Computed values

Compound	Symmetry	Theory	Result	expt.
rhodonite (MnSiO₃)	#2	r²SCAN+U shifted to the HSE06 gap	refractive index extrapolated to infinite wavelength 1.71; high-frequency dielectric constant 2.92; n(589 nm) 1.73; long-wavelength refractive-index anisotropy 0.012; Δn at 589 nm 0.013; Abbe number 56	refractive index 1.733 (rhodonite, at 589 nm), size of the birefringence 0.013 (rhodonite, single crystal, at 589 nm)
C₂₀H₂₀MnN₂O₈	#2	r²SCAN+rVV10 shifted to the HSE06 gap	refractive index extrapolated to infinite wavelength 1.74; high-frequency dielectric constant 3.03; n(589 nm) 1.78; long-wavelength refractive-index anisotropy 0.248; Δn at 589 nm 0.285; photon energy hν at the 1 per micron onset of direct absorption 4.02 eV	-
C₁₆H₁₃Br₂ClN₂O₃	#4	r²SCAN+rVV10 shifted to the HSE06 gap	refractive index extrapolated to infinite wavelength 1.77; high-frequency dielectric constant 3.12; n(589 nm) 1.81; long-wavelength refractive-index anisotropy 0.228; Δn at 589 nm 0.251; Abbe number 25	-
CsLi₂I₂Cl	#63	r²SCAN+rVV10 shifted to the HSE06 gap	refractive index extrapolated to infinite wavelength 1.76; high-frequency dielectric constant 3.08; n(589 nm) 1.79; long-wavelength refractive-index anisotropy 0.019; Δn at 589 nm 0.020; Abbe number 31	-
K₃HCl₂	#71	r²SCAN+rVV10 shifted to the HSE06 gap	refractive index extrapolated to infinite wavelength 1.56; high-frequency dielectric constant 2.42; n(589 nm) 1.58; long-wavelength refractive-index anisotropy 0.005; Δn at 589 nm 0.007; Abbe number 33	-
Ba₄CrAs₄	#137	r²SCAN+rVV10 shifted to the HSE06 gap	refractive index extrapolated to infinite wavelength 3.21; high-frequency dielectric constant 10.3; n(589 nm) 3.16; long-wavelength refractive-index anisotropy 0.213; Δn at 589 nm 0.383; photon energy hν at the 1 per micron onset of direct absorption 0.85 eV	-
Li₂CaSnS₄	#121	r²SCAN shifted to the HSE06 gap	refractive index extrapolated to infinite wavelength 2.20; high-frequency dielectric constant 4.84; n(589 nm) 2.29; long-wavelength refractive-index anisotropy 0.055; Δn at 589 nm 0.065; Abbe number 17	-
Ba₂Sr₂Bi₂Se	#139	r²SCAN shifted to the HSE06 gap + spin-orbit coupling	refractive index extrapolated to infinite wavelength 3.29; high-frequency dielectric constant 10.8; n(589 nm) 3.07; long-wavelength refractive-index anisotropy 0.274; Δn at 589 nm 0.340; photon energy hν at the 1 per micron onset of direct absorption 0.62 eV	-
CsBaErO₃	#63	r²SCAN shifted to the HSE06 gap	refractive index extrapolated to infinite wavelength 1.85; high-frequency dielectric constant 3.42; n(589 nm) 1.89; long-wavelength refractive-index anisotropy 0.039; Δn at 589 nm 0.042; Abbe number 34	-
As2S5	C2/c	r²SCAN+rVV10 shifted to the HSE06 gap	refractive index extrapolated to infinite wavelength 2.66; high-frequency dielectric constant 7.06; n(589 nm) 3.03; long-wavelength refractive-index anisotropy 0.690; Δn at 589 nm 1.068; photon energy hν at the 1 per micron onset of direct absorption 2.30 eV	As2S5 (amorphous): refractive index 2.2 (at 633 nm)
P₂Se₃	#14	r²SCAN+rVV10 shifted to the HSE06 gap	refractive index extrapolated to infinite wavelength 2.80; high-frequency dielectric constant 7.84; n(589 nm) 3.09; long-wavelength refractive-index anisotropy 0.412; Δn at 589 nm 0.504; photon energy hν at the 1 per micron onset of direct absorption 2.66 eV	-
Tl₂Cr₂AsS₆	#12	r²SCAN shifted to the HSE06 gap	refractive index extrapolated to infinite wavelength 3.32; high-frequency dielectric constant 11.0; n(589 nm) 4.01; long-wavelength refractive-index anisotropy 0.201; Δn at 589 nm 0.286; photon energy hν at the 1 per micron onset of direct absorption 1.04 eV	-
RbS₃	#2	r²SCAN+rVV10 shifted to the HSE06 gap	refractive index extrapolated to infinite wavelength 2.36; high-frequency dielectric constant 5.55; long-wavelength refractive-index anisotropy 1.036; Δn at 589 nm 0.863; photon energy hν at the 1 per micron onset of direct absorption 1.50 eV; calculated absorption onset relative to the band gap 0.02 eV	-
K₆Co₂O₇	#14	r²SCAN+U shifted to the HSE06 gap	refractive index extrapolated to infinite wavelength 1.80; high-frequency dielectric constant 3.25; n(589 nm) 1.89; long-wavelength refractive-index anisotropy 0.030; Δn at 589 nm 0.035; Abbe number 10	-
C₁₄H₁₄S₂	#14	r²SCAN+rVV10 shifted to the HSE06 gap	refractive index extrapolated to infinite wavelength 1.86; high-frequency dielectric constant 3.47; n(589 nm) 1.92; long-wavelength refractive-index anisotropy 0.386; Δn at 589 nm 0.447; Abbe number 20	-
PaVCl₆	#12	r²SCAN+U+rVV10 shifted to the HSE06 gap	refractive index extrapolated to infinite wavelength 1.82; high-frequency dielectric constant 3.31; n(589 nm) 1.85; long-wavelength refractive-index anisotropy 0.094; Δn at 589 nm 0.109; Abbe number 33	-
CaCrO₄	#63	r²SCAN shifted to the HSE06 gap	refractive index extrapolated to infinite wavelength 1.95; high-frequency dielectric constant 3.82; n(589 nm) 2.03; long-wavelength refractive-index anisotropy 0.047; Δn at 589 nm 0.050; Abbe number 18	-
La₄Se₇S	#1	r²SCAN+rVV10 shifted to the HSE06 gap	refractive index extrapolated to infinite wavelength 3.28; high-frequency dielectric constant 10.7; n(589 nm) 3.98; long-wavelength refractive-index anisotropy 0.873; Δn at 589 nm 1.588; photon energy hν at the 1 per micron onset of direct absorption 1.72 eV	-
AgTiWO6	C2/c	r²SCAN shifted to the HSE06 gap	refractive index extrapolated to infinite wavelength 2.75; high-frequency dielectric constant 7.57; n(589 nm) 4.00; long-wavelength refractive-index anisotropy 0.440; Δn at 589 nm 2.703; photon energy hν at the 1 per micron onset of direct absorption 1.82 eV	-
C₁₆H₁₁AgF₂N₃O₂P	#2	r²SCAN+rVV10 shifted to the HSE06 gap	refractive index extrapolated to infinite wavelength 1.90; high-frequency dielectric constant 3.59; n(589 nm) 2.03; long-wavelength refractive-index anisotropy 0.825; Δn at 589 nm 1.054; photon energy hν at the 1 per micron onset of direct absorption 2.64 eV	-
Na₃PaGe₂Te₆	#12	r²SCAN+rVV10 shifted to the HSE06 gap	refractive index extrapolated to infinite wavelength 3.18; high-frequency dielectric constant 10.1; n(589 nm) 4.33; long-wavelength refractive-index anisotropy 0.547; Δn at 589 nm 1.562; photon energy hν at the 1 per micron onset of direct absorption 1.89 eV	-
RaSrCl4	P4/mmm	r²SCAN+rVV10 shifted to the HSE06 gap	refractive index extrapolated to infinite wavelength 1.70; high-frequency dielectric constant 2.88; n(589 nm) 1.72; long-wavelength refractive-index anisotropy 0.007; Δn at 589 nm 0.007; Abbe number 49	-
NaLa₂AlS₅	#36	r²SCAN shifted to the HSE06 gap	refractive index extrapolated to infinite wavelength 2.41; high-frequency dielectric constant 5.81; n(589 nm) 2.55; long-wavelength refractive-index anisotropy 0.049; Δn at 589 nm 0.050; photon energy hν at the 1 per micron onset of direct absorption 2.69 eV	-
FrLi(NH₂)₂	#180	r²SCAN shifted to the HSE06 gap	refractive index extrapolated to infinite wavelength 1.73; high-frequency dielectric constant 2.99; n(589 nm) 1.76; long-wavelength refractive-index anisotropy 0.034; Δn at 589 nm 0.050; Abbe number 26	-
Ag₆Si₂O₇	#4	r²SCAN shifted to the HSE06 gap	refractive index extrapolated to infinite wavelength 2.13; high-frequency dielectric constant 4.53; n(589 nm) 2.27; long-wavelength refractive-index anisotropy 0.029; Δn at 589 nm 0.069; photon energy hν at the 1 per micron onset of direct absorption 2.33 eV	-
Mg8V5O16	P1	r²SCAN+U shifted to the HSE06 gap	refractive index extrapolated to infinite wavelength 2.02; high-frequency dielectric constant 4.07; n(589 nm) 2.28; long-wavelength refractive-index anisotropy 0.250; Δn at 589 nm 0.765; photon energy hν at the 1 per micron onset of direct absorption 1.98 eV	-
Ce₂PuO₆	#164	r²SCAN shifted to the HSE06 gap	refractive index extrapolated to infinite wavelength 2.40; high-frequency dielectric constant 5.74; n(589 nm) 2.56; long-wavelength refractive-index anisotropy 0.038; Δn at 589 nm 0.076; photon energy hν at the 1 per micron onset of direct absorption 2.76 eV	-
KNpF₆	#225	r²SCAN shifted to the HSE06 gap	refractive index extrapolated to infinite wavelength 1.36; high-frequency dielectric constant 1.85; n(589 nm) 1.37; Abbe number 54; photon energy hν at the 1 per micron onset of direct absorption 6.54 eV; calculated absorption onset relative to the band gap 3.01 eV	-
HfSeS	P3m1	r²SCAN+rVV10 shifted to the HSE06 gap	refractive index extrapolated to infinite wavelength 2.93; high-frequency dielectric constant 8.57; n(589 nm) 3.47; long-wavelength refractive-index anisotropy 0.465; Δn at 589 nm 0.798; photon energy hν at the 1 per micron onset of direct absorption 2.45 eV	HfSeS (CdI2 type, P-3m1): electronic permittivity 9.8 (in the basal plane, 298 K, infrared reflectance)
Cs₃CePu₂Te₆	#12	r²SCAN+rVV10 shifted to the HSE06 gap	refractive index extrapolated to infinite wavelength 2.32; high-frequency dielectric constant 5.39; n(589 nm) 2.50; long-wavelength refractive-index anisotropy 0.174; Δn at 589 nm 0.269; photon energy hν at the 1 per micron onset of direct absorption 2.34 eV	-
CsCuSeBr₆	#5	r²SCAN+rVV10 shifted to the HSE06 gap	refractive index extrapolated to infinite wavelength 2.40; high-frequency dielectric constant 5.78; n(589 nm) 3.35; long-wavelength refractive-index anisotropy 0.274; Δn at 589 nm 1.303; photon energy hν at the 1 per micron onset of direct absorption 1.87 eV	-
K4BiF	Cmcm	r²SCAN+rVV10 shifted to the HSE06 gap	refractive index extrapolated to infinite wavelength 2.52; high-frequency dielectric constant 6.35; n(589 nm) 2.97; long-wavelength refractive-index anisotropy 0.084; Δn at 589 nm 0.406; photon energy hν at the 1 per micron onset of direct absorption 1.02 eV	-